{"compound": "gaseous AlHEt⁻", "system": "singlet, anion of: ethylhydridoaluminium", "method": "ωB97X-D3(BJ)", "Hirshfeld charge of the aluminum atom [e]": -0.28, "Hirshfeld charge on the terminal H atom bonded to the central Al [e]": -0.27, "ethyl group Hirshfeld charge q(Et) [e]": -0.44}
{"compound": "gaseous AlMe2(OSiMe3)⁻", "system": "doublet, anion of: dimethyl(trimethylsiloxo)aluminium", "method": "ωB97X-D3(BJ)", "remark": "the ion is at best metastable", "Hirshfeld charge of the aluminum atom [e]": 0.14, "lowest Hirshfeld charge on a single methyl ligand [e]": -0.34, "highest signed partial charge on one Me ligand (Hirshfeld partitioning) [e]": -0.33, "Hirshfeld charge on the trimethylsiloxo ligand [e]": -0.47, "Hirshfeld ρ_s(Al)": 0.74, "Hirshfeld spin population of each methyl group bound to the central atom": 0.09}
{"compound": "gaseous AlH(OMe)⁺", "system": "singlet, cation of: hydrido(methoxo)aluminium", "method": "ωB97X-D3(BJ)", "Hirshfeld charge of the aluminum atom [e]": 1.08, "Hirshfeld charge on the terminal H atom bonded to the central Al [e]": -0.02, "Hirshfeld fragment charge of CH3O [e]": -0.06}
{"compound": "gaseous AlCl(AsH3)⁻", "system": "doublet, anion of: (arsine)chloroaluminium", "method": "ωB97X-D3(BJ)", "Hirshfeld charge of the aluminum atom [e]": -0.42, "Hirshfeld charge of the chlorine atom [e]": -0.44, "Hirshfeld charge on the arsine ligand [e]": -0.15, "Hirshfeld ρ_s(Al)": 0.63, "Hirshfeld ρ_s(Cl)": 0.05, "Hirshfeld spin population on the arsine ligand": 0.32}
{"compound": "gaseous AlCl2Br⁻", "system": "doublet, anion of: bromodichloroaluminium", "method": "ωB97X-D3(BJ)", "Hirshfeld charge of the aluminum atom [e]": 0.09, "Hirshfeld charge on each Cl atom [e]": -0.36, "Hirshfeld charge of the bromine atom [e]": -0.37, "Hirshfeld ρ_s(Al)": 0.75, "Hirshfeld spin population on each Cl atom": 0.08, "Hirshfeld ρ_s(Br)": 0.09}
{"compound": "gaseous AlH2(OSiH3)⁺", "system": "doublet, cation of: dihydrido(siloxo)aluminium", "method": "ωB97X-D3(BJ)", "Hirshfeld charge of the aluminum atom [e]": 0.88, "least positive Hirshfeld partial charge on a single terminal hydrogen at the aluminum center [e]": -0.04, "maximum partial charge (Hirshfeld) of any monatomic H ligand on the central Al [e]": 0.08, "Hirshfeld charge on the siloxo ligand [e]": 0.07, "Hirshfeld ρ_s(Al)": 0.14, "minimum Hirshfeld spin population on a terminal H atom bonded to the central Al": 0.04}
{"compound": "gaseous AlHMe⁺", "system": "singlet, cation of: hydrido(methyl)aluminium", "method": "ωB97X-D3(BJ)", "Hirshfeld charge of the aluminum atom [e]": 1.01, "Hirshfeld charge on the terminal H atom bonded to the central Al [e]": -0.05, "Hirshfeld partial charge on the methyl (Me) ligand [e]": 0.04}
{"compound": "gaseous Al(nPr)Cl2⁻", "system": "doublet, anion of: dichloro(propyl)aluminium", "method": "ωB97X-D3(BJ)", "Hirshfeld charge of the aluminum atom [e]": 0.10, "Hirshfeld charge on the propyl ligand [e]": -0.36, "Hirshfeld charge on each Cl atom [e]": -0.37, "Hirshfeld ρ_s(Al)": 0.76, "Hirshfeld spin population on the propyl ligand": 0.10, "Hirshfeld spin population on each Cl atom": 0.07}
{"compound": "gaseous AlF(NH2)", "system": "name: amidofluoroaluminium", "method": "ωB97X-D3(BJ)", "Hirshfeld charge of the aluminum atom [e]": 0.49, "Hirshfeld charge of the fluorine atom [e]": -0.31, "Hirshfeld partial charge on the amido ligand [e]": -0.17, "Hirshfeld ρ_s(Al)": 0.86, "Hirshfeld ρ_s(F)": 0.05, "Hirshfeld spin population ρ_s(amido)": 0.09}
{"compound": "gaseous Al(tBu)Cl2⁺", "system": "doublet, cation of: (tert-butyl)dichloroaluminium", "method": "ωB97X-D3(BJ)", "Hirshfeld charge of the aluminum atom [e]": 0.62, "net Hirshfeld charge on the tert-butyl fragment [e]": 0.57, "Hirshfeld charge on each Cl atom [e]": -0.09, "Hirshfeld ρ_s(Al)": 0.14, "Hirshfeld spin population on the tert-butyl ligand": 0.80, "Hirshfeld spin population on each Cl atom": 0.03}
{"compound": "gaseous AlMeI2", "system": "name: diiodo(methyl)aluminium", "method": "ωB97X-D3(BJ)", "Hirshfeld charge of the aluminum atom [e]": 0.44, "Hirshfeld partial charge on the methyl (Me) ligand [e]": -0.15, "Hirshfeld charge on each I atom [e]": -0.15}
{"compound": "gaseous AlH3(OMe2)⁻", "system": "doublet, in loosely held pieces, anion of: (dimethyl ether)trihydridoaluminium", "method": "ωB97X-D3(BJ)", "remark": "the ion is at best metastable", "Hirshfeld charge of the aluminum atom [e]": -0.20, "Hirshfeld ρ_s(Al)": 0.84}
{"compound": "gaseous AlBr2", "system": "name: aluminium dibromide", "method": "ωB97X-D3(BJ)", "Hirshfeld charge of the aluminum atom [e]": 0.36, "Hirshfeld charge on each Br atom [e]": -0.18, "Hirshfeld ρ_s(Al)": 0.75, "Hirshfeld spin population on each Br atom": 0.12}
{"compound": "gaseous AlH(OSiMe3)⁻", "system": "singlet, anion of: hydrido(trimethylsiloxo)aluminium", "method": "ωB97X-D3(BJ)", "Hirshfeld charge of the aluminum atom [e]": -0.21, "Hirshfeld charge on the terminal H atom bonded to the central Al [e]": -0.26, "Hirshfeld charge on the trimethylsiloxo ligand [e]": -0.53}
{"compound": "gaseous AlMe3(py)⁻", "system": "doublet, anion of: trimethyl(pyridine)aluminium", "method": "ωB97X-D3(BJ)", "Hirshfeld charge of the aluminum atom [e]": 0.45, "Hirshfeld charge on each CH3 ligand [e]": -0.32, "Hirshfeld charge on the pyridine ligand [e]": -0.50, "Hirshfeld ρ_s(Al)": 0.02, "Hirshfeld spin population of each methyl group bound to the central atom": 0, "Hirshfeld spin population on the pyridine ligand": 0.97}
{"compound": "gaseous AlMe3(C2H4)", "system": "name: (ethylene)trimethylaluminium", "method": "ωB97X-D3(BJ)", "Hirshfeld charge of the aluminum atom [e]": 0.46, "Hirshfeld charge on each CH3 ligand [e]": -0.23, "total Hirshfeld charge of the C2H4 fragment [e]": 0.21}
{"compound": "gaseous AlCl(OSiH3)⁻", "system": "singlet, anion of: chloro(siloxo)aluminium", "method": "ωB97X-D3(BJ)", "Hirshfeld charge of the aluminum atom [e]": -0.08, "Hirshfeld charge of the chlorine atom [e]": -0.41, "Hirshfeld charge on the siloxo ligand [e]": -0.52}
{"compound": "gaseous Al(CF3)2⁺", "system": "singlet, rearranged, cation of: bis(trifluoromethyl)aluminium", "method": "ωB97X-D3(BJ)", "Hirshfeld charge of the aluminum atom [e]": 0.66}
{"compound": "gaseous AlH3(NH3)", "system": "name: amminetrihydridoaluminium", "method": "ωB97X-D3(BJ)", "Hirshfeld charge of the aluminum atom [e]": 0.26, "Hirshfeld charge q per single-atom H ligand on the central Al [e]": -0.20, "q_Hirshfeld(NH3) [e]": 0.32}
{"compound": "gaseous AlH3(NHMe2)", "system": "name: (dimethylamine)trihydridoaluminium", "method": "ωB97X-D3(BJ)", "Hirshfeld charge of the aluminum atom [e]": 0.26, "Hirshfeld charge q per single-atom H ligand on the central Al [e]": -0.20, "Hirshfeld charge on the dimethylamine ligand [e]": 0.34}
{"compound": "gaseous AlMe2(NMe2)", "system": "name: (dimethylamido)dimethylaluminium", "method": "ωB97X-D3(BJ)", "Hirshfeld charge of the aluminum atom [e]": 0.57, "Hirshfeld charge on each CH3 ligand [e]": -0.19, "Hirshfeld charge of the dimethylamido group [e]": -0.19}
{"compound": "gaseous Al(Me-amd)⁻", "system": "doublet, anion of: (N,N'-dimethylacetamidinato)aluminium", "method": "ωB97X-D3(BJ)", "remark": "the ion is at best metastable", "Hirshfeld charge of the aluminum atom [e]": -0.19, "Hirshfeld charge on the N,N'-dimethylacetamidinato ligand [e]": -0.81, "Hirshfeld ρ_s(Al)": 0.21, "Hirshfeld spin population on the N,N'-dimethylacetamidinato ligand": 0.79}
{"compound": "gaseous Al(acac)⁻", "system": "doublet, anion of: (acetylacetonato)aluminium", "method": "ωB97X-D3(BJ)", "Hirshfeld charge of the aluminum atom [e]": -0.07, "net charge on the acac moiety from Hirshfeld population analysis [e]": -0.93, "Hirshfeld ρ_s(Al)": 0.02, "Hirshfeld spin population on the acetylacetonato ligand": 0.98}
{"compound": "gaseous AlMe2(acac)", "system": "name: (acetylacetonato)dimethylaluminium", "method": "ωB97X-D3(BJ)", "Hirshfeld charge of the aluminum atom [e]": 0.50, "Hirshfeld charge on each CH3 ligand [e]": -0.23, "net charge on the acac moiety from Hirshfeld population analysis [e]": -0.06}
{"compound": "gaseous AlMe2(OiPr)⁺", "system": "doublet, cation of: isopropoxodimethylaluminium (DMAI)", "method": "ωB97X-D3(BJ)", "Hirshfeld charge of the aluminum atom [e]": 0.76, "lowest Hirshfeld charge on a single methyl ligand [e]": 0.03, "highest signed partial charge on one Me ligand (Hirshfeld partitioning) [e]": 0.28, "OiPr Hirshfeld charge [e]": -0.07, "Hirshfeld ρ_s(Al)": 0.10, "min. Hirshfeld spin on one Me ligand": 0.15}
{"compound": "gaseous AlCl(PH3)⁺", "system": "doublet, cation of: chloro(phosphine)aluminium", "method": "ωB97X-D3(BJ)", "Hirshfeld charge of the aluminum atom [e]": 0.59, "Hirshfeld charge of the chlorine atom [e]": -0.10, "sum of Hirshfeld atomic charges over the phosphine ligand [e]": 0.52, "Hirshfeld ρ_s(Al)": 0.77, "Hirshfeld ρ_s(Cl)": 0.09, "Hirshfeld spin population (N_α − N_β) of the phosphine moiety": 0.14}
{"compound": "gaseous AlH2(OH2)", "system": "name: aquadihydridoaluminium", "method": "ωB97X-D3(BJ)", "Hirshfeld charge of the aluminum atom [e]": 0.12, "Hirshfeld charge q per single-atom H ligand on the central Al [e]": -0.19, "Hirshfeld charge on the aqua ligand [e]": 0.26, "Hirshfeld ρ_s(Al)": 0.84, "Hirshfeld ρ_s per terminal H at the central Al": 0.06, "Hirshfeld spin population on the aqua ligand": 0.04}
{"compound": "gaseous AlH2(NEt2)⁺", "system": "doublet, cation of: (diethylamido)dihydridoaluminium", "method": "ωB97X-D3(BJ)", "Hirshfeld charge of the aluminum atom [e]": 0.68, "Hirshfeld charge q per single-atom H ligand on the central Al [e]": -0.12, "Hirshfeld partial charge on the diethylamino group [e]": 0.56, "Hirshfeld ρ_s(Al)": 0.05, "Hirshfeld ρ_s per terminal H at the central Al": 0, "sum of Hirshfeld atomic spin populations over the diethylamido ligand": 0.95}
{"compound": "gaseous Al(nPr)Cl", "system": "name: chloro(propyl)aluminium", "method": "ωB97X-D3(BJ)", "Hirshfeld charge of the aluminum atom [e]": 0.37, "Hirshfeld charge on the propyl ligand [e]": -0.14, "Hirshfeld charge of the chlorine atom [e]": -0.23, "Hirshfeld ρ_s(Al)": 0.75, "Hirshfeld spin population on the propyl ligand": 0.17, "Hirshfeld ρ_s(Cl)": 0.08}
{"compound": "gaseous AlMe(OH)2⁻", "system": "doublet, anion of: dihydroxo(methyl)aluminium", "method": "ωB97X-D3(BJ)", "remark": "the ion is at best metastable", "Hirshfeld charge of the aluminum atom [e]": 0.08, "Hirshfeld partial charge on the methyl (Me) ligand [e]": -0.34, "lowest charge on any coordinated OH group from Hirshfeld population analysis [e]": -0.38, "most positive Hirshfeld partial charge on a single hydroxide ligand [e]": -0.35, "Hirshfeld ρ_s(Al)": 0.75, "CH3 spin population (Hirshfeld)": 0.10}
{"compound": "gaseous Al(nPr)Cl2⁺", "system": "doublet, cation of: dichloro(propyl)aluminium", "method": "ωB97X-D3(BJ)", "Hirshfeld charge of the aluminum atom [e]": 0.58, "Hirshfeld charge on the propyl ligand [e]": 0.60, "Hirshfeld charge on each Cl atom [e]": -0.09, "Hirshfeld ρ_s(Al)": 0.13, "Hirshfeld spin population on the propyl ligand": 0.77, "Hirshfeld spin population on each Cl atom": 0.05}
{"compound": "gaseous AlCl2(NEt2)⁻", "system": "doublet, anion of: dichloro(diethylamido)aluminium", "method": "ωB97X-D3(BJ)", "Hirshfeld charge of the aluminum atom [e]": 0.13, "Hirshfeld charge on each Cl atom [e]": -0.36, "Hirshfeld partial charge on the diethylamino group [e]": -0.41, "Hirshfeld ρ_s(Al)": 0.73, "Hirshfeld spin population on each Cl atom": 0.08, "sum of Hirshfeld atomic spin populations over the diethylamido ligand": 0.11}